B3Al3P5As (space group Pmm2), neutral P-on-Al antisite (next to 4 P), 24-atom supercell, elemental reference states by optB88-vdW (remark: doubtful: it includes the strain energy of another functional's geometry) → formation energy 2.93 eV
RuCuAl4 (space group P4/mmm), Pt-on-Cu substitution, x_Pt = 25% by PBE → DOS within ~0.4 eV of E_F 0.367 states/eV per atom
beta-TaNO (space group P2_1/c), (001) face, 7.7 Å thin film by HSE06@PBE → IP 7.57 eV
Si (space group Cmcm) by PBEsol → a 3.827 angstrom, unit-cell edge length b 6.623 angstrom, c-axis length 6.324 angstrom, crystal density 2.328 g/cm^3, average nearest-neighbor distance ⟨d_NN⟩ 2.348 angstrom, average distance between Si and its 4 nearest neighbours 2.352 angstrom; vs measured: Si (cubic, Fd-3m): density 2.33 g/cm³ (298 K)
Cd4STeSe2 (space group Pm) by PBEsol+D3 (remark: doubtful) → hole effective mass (harmonic mean over directions) 0.140 m₀
BaPbSSe (space group R3m), (11-20) face, 6.8 Å thin film by PBE → average nearest-neighbor distance ⟨d_NN⟩ 2.809 angstrom, film thickness t from the outermost nuclear positions 4.749 angstrom, smallest interatomic separation 2.681 angstrom
zinc-blende SiGe (space group F-43m), (110) surface, 5.9 Å film, hydrogen-capped by PBE → electron affinity χ 3.18 eV
rock-salt ScP, (001) face, 15.8 Å thin film by vdW-DF-cx → DOS within ~0.2 eV of E_F 0.131 states/eV per atom